DFT results

In-doped, O-deficient tetragonal ZrO<sub>2</sub> (P42/nmc) with In on 6.25% of cation sites and compensating vacancies on 1.56% of O sites, in-plane cell vectors of the polar phase's (111) plane scaled by -2% biaxial strain, own orientation of lowest energy, one special quasi-random Zr<sub>30</sub>In<sub>2</sub>O<sub>63</sub> cell | r2SCAN+rVV10 | average Born effective charge of In 3.65 e | average Born effective charge of Zr 5.39 e | average Born effective charge of O -2.68 e
O-deficient, In-doped monoclinic HfO<sub>2</sub> (P21/c), 6.25% of cation sites holding In and 1.56% of O sites empty for charge neutrality, in-plane cell vectors of the polar phase's (111) plane scaled by +2% biaxial strain, own orientation of lowest energy, one special quasi-random Hf<sub>30</sub>In<sub>2</sub>O<sub>63</sub> cell | r2SCAN+rVV10 | average Born effective charge of In 3.52 e | average Born effective charge of Hf 5.13 e | average Born effective charge of O -2.55 e